According to hybrid DFT (HSE06), Vac_Br× in Rb4PbBr6 in R-3c (supercell of 44 atoms) has a computed width of the largest electronic gap close to E_F of 2.475 eV, a computed energy gap between occupied and unoccupied states of 1.589 eV, a net spin magnetization integrated over the cell of 1 μB and a largest on-site spin moment of 0.293 μB.
According to DFT (LDA), a neutral Te-on-Co antisite in CoGeTe in Pbca (24-atom cell, from the pure elements) (remark: doubtful: it includes the strain energy of another functional's geometry) has a formation enthalpy of 2.56 eV.
At the r2SCAN+rVV10 level, Zn_Al (site 2 of 2) in Sc3Ga3Al2N8 in Cmm2 (on 1 of 4 sublattice sites) (remark: doubtful: the cells may be in different spin or electronic states, so their differences needn't come from the stated change) shows a computed width of the largest electronic gap close to E_F of 2.738 eV.
According to DFT-PBEsol, a neutral Pt vacancy (6-fold site) in La2Pt6Pd2P in Cm (33-atom cell) has a near-Fermi-level density of states (DOS, window half-width ≈ 0.4 eV) of 0.469 states/eV per atom.
According to DFT (r2SCAN), Cu substituting for Ga in V2GaC in P63/mmc (1 in 8) has a near-Fermi-level density of states (DOS, window half-width ≈ 0.4 eV) of 0.566 states/eV per atom.
According to mBEEF, the Ta2SnO6(0 1 0) surface in C2/m (film 7.7 angstroms in thickness) has an electron affinity (EA) of 3.14 eV.
At the hybrid DFT (HSE06) level, Pd2Cu7Al3 in Imm2 shows a near-Fermi-level density of states (DOS, window half-width ≈ 0.4 eV) of 0.250 states/eV per atom.
According to DFT (r2SCAN), InB3P4 in P-4m2 has a near-Fermi-level density of states (DOS, window half-width ≈ 0.4 eV) of 0.064 states/eV per atom.
At the DFT (LDA) level, the InAl3As4(11-20) surface in P3m1 (film 10.2 angstroms in thickness) shows an ionisation energy of 5.33 eV.
At the DFT-PBEsol level, Mo_Nb× (site 1 of 2) in TaNb3Mo4 in Pmmm (32 atoms per supercell, pure elements as reference) shows a formation enthalpy of 0.04 eV.
At the SevenNet-0 (machine-learned potential) level, Mg_Mn in Mn2Co4AlGe in R-3m (on 1 of 8 sublattice sites) shows a substitutional energy of 0.43 eV.
At the DFT (LDA) level, Vac_In× (site 1 of 3) in indium(II) telluride (InTe) in C2/m (36-site supercell, μ_In at the In-rich limit) (remark: doubtful: it includes the strain energy of another functional's geometry) shows a formation enthalpy of 2.53 eV.
According to DFT (r2SCAN), Te_S in BeCu2SiS4 in I-42m (on 1 of 20 sublattice sites) has a computed width of the largest electronic gap close to E_F of 1.684 eV and a computed energy gap between occupied and unoccupied states of 1.684 eV.
At the DFT (LDA) level, the Au5CuSn6(10-10) surface in P-31m (film 6.4 angstroms in thickness) shows a workfunction of 4.57 eV.
At the DFT (LDA) level, a neutral Sb interstitial in In4Ga3Sb7 in R3 (28-atom cell) shows a computed energy gap between occupied and unoccupied states of 0.000 eV.
At the DFT (LDA) level, NbMoWSSe5 in Cm shows a near-Fermi-level density of states (DOS, window half-width ≈ 0.4 eV) of 0.383 states/eV per atom.
According to DFT (r2SCAN), Nb_Mn× (site 1 of 4) in Nb3Mn8Ir in P3m1 (supercell of 36 atoms) has a near-Fermi-level density of states (DOS, window half-width ≈ 0.4 eV) of 1.145 states/eV per atom.
At the hybrid DFT (HSE06) level, a (110) film of Mg3Ir2Ag (about 11 Å thick (on the ordered crystal's own axes), with Pd for the outermost Ag) shows a near-Fermi-level density of states (DOS, window half-width ≈ 0.2 eV) of 0.260 states/eV per atom.
According to DFT (r2SCAN), Sc8As2SeS5 in Immm has a computed band gap E_g of 0.00 eV.
According to DFT-PBEsol, Lu3AlN in Pm-3m has a near-Fermi-level density of states (DOS, window half-width ≈ 0.4 eV) of 0.367 states/eV per atom.
According to DFT (r2SCAN), a neutral Sb vacancy (site 2 of 3) in Ga3AsSb2 in Pmm2 (24-atom cell, from the pure elements) has a formation enthalpy of 2.98 eV.
At the DFT-PBEsol level, a film with its surfaces parallel to the (11-20) planes of CTa2 (approximately 8 Å thick, with Sc on the outermost Ta sites) shows a near-Fermi-level density of states (DOS, window half-width ≈ 0.2 eV) of 0.868 states/eV per atom.
At the PBEsol+DMFT level, a film with its surfaces parallel to the (001) planes of Co2Pt (thickness ≈ 11 Å) shows a largest lasting magnetic moment of any d shell in the paramagnetic regime of 1.583 μB, a largest equal-time local magnetic moment of any d shell of 1.891 μB and a m*/m_band of 3.400.
According to HISS, a film with its surfaces parallel to the (11-20) planes of LaIrAs2 (≈10-Å-thick layer with the outermost La substituted by Y, indices in the ordered crystal's lattice basis) has a near-Fermi-level density of states (DOS, window half-width ≈ 0.2 eV) of 0.260 states/eV per atom.